DFT results

When the interface of Zn0.125Cd0.875S0.1875Se0.5Te0.3125 with CdS0.4375Se0.5625, strained to ZnTe (001) is calculated with HSE06+SOC, the conduction-band offset (CdS0.4375Se0.5625 minus Zn0.125Cd0.875S0.1875Se0.5Te0.3125) is -0.144 eV, the valence-band offset (Zn0.125Cd0.875S0.1875Se0.5Te0.3125 minus CdS0.4375Se0.5625) is 0.510 eV, the calculated bandgap of Zn0.125Cd0.875S0.1875Se0.5Te0.3125 is 1.225 eV and the calculated bandgap of CdS0.4375Se0.5625 is 1.591 eV.

When the interface of Sr0.5Pb0.5ZrO3 with BiScO3, strained to BiScO3 (001) is calculated with a dielectric-dependent hybrid+SOC (remark: this method failed a lab check: barrier for electrons), the conduction-band offset (BiScO3 minus Sr0.5Pb0.5ZrO3) is -0.752 eV.

When the interface of In0.875Ga0.125As with InAs0.625P0.375, strained to InP (001) is calculated with HSE06+SOC, the conduction-band offset (InAs0.625P0.375 minus In0.875Ga0.125As) is 0.167 eV, the valence-band offset (In0.875Ga0.125As minus InAs0.625P0.375) is 0.161 eV, the calculated bandgap of In0.875Ga0.125As is 0.369 eV and the calculated bandgap of InAs0.625P0.375 is 0.697 eV.

We ran HSE06+SOC on the interface of GaAs0.5P0.5 with AlAs0.5P0.5, strained to GaAs (001) and found that its conduction-band offset (AlAs0.5P0.5 minus GaAs0.5P0.5) is -0.410 eV, its valence-band offset (GaAs0.5P0.5 minus AlAs0.5P0.5) is 0.598 eV, its calculated bandgap of GaAs0.5P0.5 is 1.734 eV and its calculated bandgap of AlAs0.5P0.5 is 1.923 eV.

When AlAs0.875P0.125/GaAs0.8125Sb0.1875 on GaAs(110) is calculated with HSE06+SOC, the conduction-band offset (GaAs0.8125Sb0.1875 minus AlAs0.875P0.125) is 0.004 eV, the valence-band offset (AlAs0.875P0.125 minus GaAs0.8125Sb0.1875) is -0.949 eV, the calculated bandgap of AlAs0.875P0.125 is 1.987 eV and the calculated bandgap of GaAs0.8125Sb0.1875 is 1.042 eV.

We ran a dielectric-dependent hybrid+SOC on KNbO3/Ba0.5Sr0.5Zr0.25Ti0.75O3 on K0.5Ag0.5NbO3(001) (remark: this method failed a lab check: barrier for electrons) and found that its conduction-band offset (Ba0.5Sr0.5Zr0.25Ti0.75O3 minus KNbO3) is 0.699 eV.

We ran a dielectric-dependent hybrid+SOC on the interface of K0.5Na0.5NbO3 with KTaO3, strained to SrTiO3 (001) (remark: this method failed a lab check: barrier for electrons) and found that its conduction-band offset (KTaO3 minus K0.5Na0.5NbO3) is 0.570 eV.

When the interface of Na0.5Ag0.5TaO3 with Ca0.5Pb0.5SnO3, strained to NdScO3 (001) is calculated with a dielectric-dependent hybrid+SOC (remark: this method failed a lab check: barrier for electrons), the conduction-band offset (Ca0.5Pb0.5SnO3 minus Na0.5Ag0.5TaO3) is 0.120 eV.

When the interface of GaAs with AlAs, strained to GaAs (110) is calculated with HSE06+SOC, the conduction-band offset (AlAs minus GaAs) is 0.082 eV, the valence-band offset (GaAs minus AlAs) is 0.583 eV, the calculated bandgap of GaAs is 1.304 eV and the calculated bandgap of AlAs is 1.969 eV. In the lab, the interface of AlAs with GaAs shows a valence band offset of 0.4 eV (in size, film, (110) face, GaAs grown on AlAs, MBE at 580 C). In the lab, the interface of GaAs with AlAs shows a conduction band offset of 0.29 eV (AlAs's edge is the higher, 300 K).

We ran HSE06+SOC on ZnSe0.8125Te0.1875/Ge on Ge(110) (remark: this method failed a lab check: barrier for electrons) and found that its conduction-band offset (Ge minus ZnSe0.8125Te0.1875) is -0.140 eV.

When the interface of AlAs0.875Sb0.125 with AlAs0.625Sb0.375, strained to AlAs0.625Sb0.375 (001) is calculated with HSE06+SOC, the conduction-band offset (AlAs0.625Sb0.375 minus AlAs0.875Sb0.125) is 0.171 eV, the valence-band offset (AlAs0.875Sb0.125 minus AlAs0.625Sb0.375) is -0.195 eV, the calculated bandgap of AlAs0.875Sb0.125 is 1.583 eV and the calculated bandgap of AlAs0.625Sb0.375 is 1.559 eV.

We ran HSE06+SOC on the interface of Ge0.875Sn0.125 with AlAs0.75Sb0.25, strained to Ge (110) (remark: this method failed a lab check: barrier for electrons) and found that its conduction-band offset (AlAs0.75Sb0.25 minus Ge0.875Sn0.125) is -0.011 eV.

When the interface of KNb0.5Sb0.5O3 with BaTiO3, strained to SrTiO3 (001) is calculated with a dielectric-dependent hybrid+SOC (remark: this method failed a lab check: barrier for electrons), the conduction-band offset (BaTiO3 minus KNb0.5Sb0.5O3) is -0.961 eV.

When the interface of β-Al0.25Ga1.75O3 with β-AlIn0.25Ga0.75O3, strained to β-Ga2O3 (001) is calculated with a dielectric-dependent hybrid+SOC, the conduction-band offset (β-AlIn0.25Ga0.75O3 minus β-Al0.25Ga1.75O3) is 0.362 eV, the calculated bandgap of β-Al0.25Ga1.75O3 is 5.231 eV and the calculated bandgap of β-AlIn0.25Ga0.75O3 is 5.706 eV.

We ran HSE06+SOC on AlAs/In0.125Ga0.875As on GaP0.5625Sb0.4375(001) and found that its conduction-band offset (In0.125Ga0.875As minus AlAs) is -0.334 eV, its valence-band offset (AlAs minus In0.125Ga0.875As) is -0.565 eV, its calculated bandgap of AlAs is 1.895 eV and its calculated bandgap of In0.125Ga0.875As is 0.996 eV.

We ran HSE06+SOC on the interface of InP with In0.625Al0.375As0.625P0.375, strained to InP (110) and found that its conduction-band offset (In0.625Al0.375As0.625P0.375 minus InP) is 0.186 eV, its valence-band offset (InP minus In0.625Al0.375As0.625P0.375) is -0.124 eV, its calculated bandgap of InP is 1.384 eV and its calculated bandgap of In0.625Al0.375As0.625P0.375 is 1.446 eV.